Computed values

Task: estimate the r²SCAN+D4 result for monoclinic BiPtTe [P2₁/m].
Answer: formation energy -0.34 eV atom⁻¹

Task: estimate the DFT-r2SCAN result for Sr3Ce4O9 [C2/m].
Answer: formation energy -3.37 eV atom⁻¹

Task: estimate the r²SCAN+rVV10 result for NaGa3Te5 [P213].
Answer: formation energy -0.53 eV atom⁻¹

Task: estimate the DFT-r2SCAN result for cubic Hf₃Re₂N [P4₁32].
Answer: formation energy -0.82 eV atom⁻¹

Task: estimate the DFT-r2SCAN result for tetragonal Ba₂SrLa₂Al₂O₉ [I4/mmm].
Answer: formation energy -3.31 eV atom⁻¹

Task: estimate the DFT-r2SCAN result for orthorhombic AgNb₂Se₄ [Cmcm].
Answer: formation energy -0.84 eV atom⁻¹

Q: What does DFT-HSE06 give for La3PaO7 [Cmcm]?
A: The formation energy is -3.66 eV atom⁻¹.

Q: What does DFT-r2SCAN give for rhombohedral Hf₃Pb₂N₂ [R-3m]?
A: The formation energy is -1.05 eV atom⁻¹.

Q: What does r²SCAN+rVV10 give for tetragonal ThO₂ (thoria) [P4₂/mnm]?
A: The formation energy is -3.99 eV atom⁻¹.
In the lab, ThO2 (fluorite, Fm-3m) shows a formation enthalpy of -1226.4 kJ/mol, or -4.2369 eV/atom (298 K, combustion calorimetry).

Q: What does r²SCAN+rVV10 give for monoclinic K₂ZnZrSe₄ [Cm]?
A: The formation energy is -1.38 eV atom⁻¹.

Q: What does DFT-r2SCAN give for orthorhombic TiMnSi₄ [F222]?
A: The formation energy is -0.29 eV atom⁻¹.

Task: estimate the r²SCAN+rVV10 result for tetragonal Li₂BeSiO₄ (lithium beryllium silicate) [I-42m].
Answer: formation energy -2.79 eV atom⁻¹

Q: What does DFT-r2SCAN give for rhombohedral Hf₅Pb₂B₈ [R-3m]?
A: The formation energy is -0.83 eV atom⁻¹.

Q: What does r²SCAN+rVV10 give for tetragonal CsSi (cesium monosilicide) [I4₁/acd]?
A: The formation energy is -0.18 eV atom⁻¹.

Q: What does r²SCAN+rVV10 give for tetragonal LaPd₄ThS₈ [I-4]?
A: The formation energy is -1.16 eV atom⁻¹.

Q: What does r²SCAN+rVV10 give for orthorhombic PbWTe₃ [Pnma]?
A: The formation energy is -0.13 eV atom⁻¹.

Task: estimate the r²SCAN+rVV10 result for Cs2NaTaTe4 [P42/nnm].
Answer: formation energy -0.90 eV atom⁻¹

Q: What does DFT-r2SCAN give for hexagonal Mg₃₅Ir [P-6m2]?
A: The formation energy is -0.03 eV atom⁻¹.

Q: What does DFT-r2SCAN give for orthorhombic Ti₃CuAu₂ [Pmma]?
A: The formation energy is -0.34 eV atom⁻¹.

Q: What does r²SCAN+rVV10 give for trigonal Ca₇Mg₂Sb₂Te₆ [P-3m1]?
A: The formation energy is -1.58 eV atom⁻¹.

Task: estimate the DFT-r2SCAN result for triclinic Sr₄La₂Bi₂Mg₃NiTa₄O₂₄ [P-1].
Answer: formation energy -2.97 eV atom⁻¹

Q: What does DFT-r2SCAN give for rhombohedral BaZr₂TaC₂N₂ [R-3m]?
A: The formation energy is -1.11 eV atom⁻¹.

Q: What does DFT-r2SCAN give for Mg15PtTi16O48 [P1]?
A: The formation energy is -3.13 eV atom⁻¹.

Q: What does r²SCAN+rVV10 give for Pt7Au3Se20 [C2/m] (no spin)?
A: The formation energy is -0.28 eV atom⁻¹.

Q: What does DFT-r2SCAN give for Rb2Cu2TeS [Pmmn]?
A: The formation energy is -0.77 eV atom⁻¹.

Task: estimate the DFT-r2SCAN result for rhombohedral RbNbO₃ (rubidium niobate) [R3m].
Answer: formation energy -2.70 eV atom⁻¹

Task: estimate the r²SCAN+rVV10 result for tetragonal ordered Mg₀.₅Cd₀.₅SnAs₂ [I-4].
Answer: formation energy -0.29 eV atom⁻¹

Task: estimate the DFT (LDA) result for γ-molybdenum monocarbide.
Answer: formation energy -0.23 eV atom⁻¹
As measured, it has a formation enthalpy of -8.4 kJ/mol (simple hexagonal, 298 K).

Task: estimate the r²SCANh result for triclinic Sr₁₆Bi₇PdPtSc₇O₄₈ [P-1].
Answer: formation energy -2.54 eV atom⁻¹

Q: What does DFT-r2SCAN give for cubic K₂BiNbO₆ [Fm-3m]?
A: The formation energy is -2.01 eV atom⁻¹.

Q: What does DFT-r2SCAN give for CsTi2W5Si14N28 [Pm]?
A: The formation energy is -1.16 eV atom⁻¹.

Q: What does r²SCAN+rVV10 give for monoclinic Hg₁₃Se₂ [C2/m] (no spin)?
A: The formation energy is 0.00 eV atom⁻¹.